* ZrO2 (zirconium dioxide) [Pca2_1, #29], Ba substitutional on Zr (BaZr), μi = μi(pure element) for every species: hybrid DFT (HSE06) (remark: a hybrid suits this metal reservoir poorly; not checked against measurements) formation energy with Fermi level at valence band top (charge 0) 8.17 eV
* Si2CN4 (silicon carbodiimide nitride) [Aea2, #41], Ca substitutional on Si (CaSi), for atomic reservoirs at Δμ(Ca) = -4.06 eV and Δμ(Si) = -2.98 eV, zero being the pure element: r²SCAN with HSE06 band edges + a polaron self-interaction correction (remark: the host itself is unstable; the chemical potentials are unsure; not converged with the cell's size; not checked against measurements) formation energy with Fermi level at valence band top (charge -1) 6.49 eV
* ordered Ga0.25Al0.75P [P-43m, #215], Fe substitutional on Al (FeAl), atomically ordered alloy, growth limit most favourable to defect formation, iron and aluminum chemical potentials of -0.51 and -1.1 eV, respectively, measured from the elements: r²SCAN with HSE06 band edges (remark: not checked against measurements) formation energy with Fermi level at valence band top (charge +2) 1.82 eV, formation energy with Fermi level at valence band top (charge 0) 1.51 eV, formation energy with Fermi level at valence band top (charge -1) 2.87 eV, formation energy with Fermi level at valence band top (charge -2) 5.36 eV, formation energy with Fermi level in mid gap 1.51 eV
* zircon-type ZrSiO4, As interstitial (As_i), under the most favourable growth conditions for the dopant, Δμ_As = 0 eV relative to the elemental phase: r²SCAN with HSE06 band edges (remark: a lower state may be missing; not checked against measurements) formation energy with Fermi level at valence band top (charge -4) 29.00 eV
* magnesium aluminum oxide spinel [Fd-3m, #227], Rh substitutional on Mg (RhMg), dopant-favourable growth limit, (Δμ_Rh, Δμ_Mg) = (0, -4.68) eV with respect to the elements: r²SCAN with HSE06 band edges (remark: an unsure finite-size correction; not checked against measurements) formation energy with Fermi level at valence band top (charge +3) -2.68 eV, formation energy with Fermi level at valence band top (charge -3) 21.16 eV
* Ga7AlAs8 [F-43m], B on Ga's site, an ordered alloy, on the 4a site with 4 As neighbours at a mean 2.46 Å, in the growth that favours it most, with chemical potentials relative to the elements of -0.24 eV for B and -0.9 eV for Ga: r²SCAN with HSE06 band edges (remark: not checked against measurements) formation energy with Fermi level at valence band top (charge 0) 1.07 eV, formation energy with Fermi level in mid gap 1.07 eV
* cristobalite-like germanium diselenide [I-42d, #122], Pt interstitial (Pt_i), under the most favourable growth conditions for the dopant, Δμ_Pt = -1.09 eV relative to the elemental phase: r²SCAN+rVV10 with HSE06 band edges (remark: a lower state may be missing; not checked against measurements) formation energy with Fermi level at valence band top (charge +2) 0.91 eV, formation energy with Fermi level at valence band top (charge +1) 1.27 eV, formation energy with Fermi level at valence band top (charge 0) 1.89 eV, formation energy with Fermi level at valence band top (charge -1) 3.77 eV, formation energy with Fermi level at valence band top (charge -2) 5.44 eV, formation energy with Fermi level at valence band top (charge -3) 7.91 eV
* ordered Mg0.5Zn0.5O [Pmc2_1, #26], Ru substitutional on Zn (RuZn), atomically ordered alloy, growth limit most favourable to defect formation, ruthenium and zinc chemical potentials of 0 and -1.49 eV, respectively, measured from the elements: r²SCAN with HSE06 band edges (remark: the host itself is unstable; the chemical potentials are unsure; not checked against measurements) formation energy with Fermi level at valence band top (charge +2) -1.85 eV, formation energy with Fermi level at valence band top (charge +1) 0.14 eV, formation energy with Fermi level at valence band top (charge 0) 2.81 eV, formation energy with Fermi level at valence band top (charge -1) 7.13 eV, formation energy with Fermi level in mid gap 2.01 eV
* ordered Ga0.75Al0.25P [P-43m, #215], Ce substitutional on Ga (CeGa), atomically ordered alloy, growth limit most favourable to defect formation, cerium and gallium chemical potentials of -3.47 and -0.95 eV, respectively, measured from the elements: r²SCAN with HSE06 band edges (remark: not checked against measurements) formation energy with Fermi level at valence band top (charge +1) 2.59 eV, formation energy with Fermi level at valence band top (charge 0) 3.03 eV, formation energy with Fermi level at valence band top (charge -1) 5.69 eV, formation energy with Fermi level in mid gap 3.03 eV
* orthorhombic YF3 [Pnma], interstitial Ar, in the growth that favours it most, with chemical potentials relative to the elements of 0 eV for Ar: r²SCAN with HSE06 band edges (remark: a lower state may be missing; not checked against measurements) formation energy with Fermi level at valence band top (charge 0) 5.16 eV, formation energy with Fermi level at valence band top (charge -1) 14.24 eV, formation energy with Fermi level at valence band top (charge -2) 23.18 eV, formation energy with Fermi level at valence band top (charge -3) 33.04 eV, formation energy with Fermi level at valence band top (charge -4) 42.45 eV, formation energy with Fermi level in mid gap 5.16 eV
* monoclinic hafnia, C substitutional on O (CO), site symmetry label 4e, neighbours 3 Hf and 1 O, mean separation 2.19 Å, best-case growth environment, elemental-referenced chemical potentials of 0 eV (C) and -4.62 eV (O): r²SCAN with HSE06 band edges (remark: an unsure finite-size correction; not checked against measurements) formation energy with Fermi level at valence band top (charge +6) -9.80 eV, formation energy with Fermi level at valence band top (charge +5) -7.37 eV
* ordered Hf0.5Zr0.5O2 [Cmmm, #65], Re substitutional on Hf (ReHf), dopant-favourable growth limit, (Δμ_Re, Δμ_Hf) = (0, -6.48) eV with respect to the elements: r²SCAN with HSE06 band edges (remark: the host itself is unstable; the chemical potentials are unsure; not checked against measurements) formation energy with Fermi level at valence band top (charge +3) -5.61 eV, formation energy with Fermi level at valence band top (charge +2) -3.95 eV, formation energy with Fermi level at valence band top (charge +1) -1.74 eV, formation energy with Fermi level at valence band top (charge 0) 0.73 eV, formation energy with Fermi level at valence band top (charge -1) 5.02 eV, formation energy with Fermi level at valence band top (charge -2) 9.76 eV
* orthorhombic Sb2Se3 [Pnma], Li on Sb's site, on the 4c site with 6 Se neighbours at a mean 2.95 Å, in the growth that favours it most, with chemical potentials relative to the elements of -2.17 eV for Li and -0.71 eV for Sb: r²SCAN+rVV10 with HSE06 band edges (remark: not checked against measurements) formation energy with Fermi level at valence band top (charge 0) 0.81 eV, formation energy with Fermi level at valence band top (charge -1) 1.52 eV, formation energy with Fermi level at valence band top (charge -2) 1.56 eV, formation energy with Fermi level in mid gap 0.14 eV
* alpha-quartz GeO2 [P3121], Pd on Ge's site, in the growth that favours it most, with chemical potentials relative to the elements of -0.08 eV for Pd and -3.08 eV for Ge: r²SCAN with HSE06 band edges (remark: an unsure finite-size correction; not checked against measurements) formation energy with Fermi level at valence band top (charge -3) 17.83 eV, formation energy with Fermi level at valence band top (charge -4) 23.11 eV
* galena (lead(II) sulfide), Al substitutional on Pb (AlPb), dopant-favourable growth limit, (Δμ_Al, Δμ_Pb) = (-1.29, 0) eV with respect to the elements: r²SCAN+rVV10 with HSE06 band edges (remark: not checked against measurements) formation energy with Fermi level at valence band top (charge +1) 0.28 eV, formation energy with Fermi level in mid gap 0.68 eV
* antiferroelectric PZO, S substitutional on O (SO), on the Wyckoff 4f site (2 Zr neighbours, mean 2.05 Å), under the most favourable growth conditions, Δμ_S = -0.92 eV and Δμ_O = -2.09 eV: r²SCAN with HSE06 band edges (remark: a lower state may be missing; not checked against measurements) formation energy with Fermi level at valence band top (charge +5) -3.02 eV, formation energy with Fermi level at valence band top (charge +4) -1.58 eV, formation energy with Fermi level at valence band top (charge +3) -0.21 eV, formation energy with Fermi level at valence band top (charge +2) 0.34 eV, formation energy with Fermi level at valence band top (charge 0) 2.05 eV, formation energy with Fermi level at valence band top (charge -1) 6.04 eV
* alpha-tellurium dioxide, Ba substitutional on Te (BaTe), dopant-favourable growth limit, (Δμ_Ba, Δμ_Te) = (-6.57, -0.97) eV with respect to the elements: r²SCAN with HSE06 band edges (remark: not checked against measurements) formation energy with Fermi level at valence band top (charge 0) 2.84 eV, formation energy with Fermi level at valence band top (charge -1) 4.43 eV, formation energy with Fermi level at valence band top (charge -2) 5.59 eV, formation energy with Fermi level in mid gap 1.43 eV
* α-As2Te3 [C2/m], Gd on As's site, on the 4i site with 3 Te neighbours at a mean 2.67 Å, in the growth that favours it most, with chemical potentials relative to the elements of -4.43 eV for Gd and 0 eV for As: r²SCAN+rVV10 with HSE06 band edges (remark: a lower state may be missing; the defect may not keep this charge in a larger cell; the guest's 4f shell is frozen; not checked against measurements) formation energy with Fermi level at valence band top (charge -1) 1.85 eV
* Dy2O3 (dysprosia) [Ia-3, #206], Al substitutional on Dy (AlDy), Wyckoff 8a site with 6 O neighbours, mean distance 2.28 Å, under the most favourable growth conditions, Δμ_Al = -6.92 eV and Δμ_Dy = -7.83 eV relative to the elemental phases: r²SCAN with HSE06 band edges + a polaron self-interaction correction (remark: the guest's 4f shell is frozen; not checked against measurements) formation energy with Fermi level at valence band top (charge +1) 1.08 eV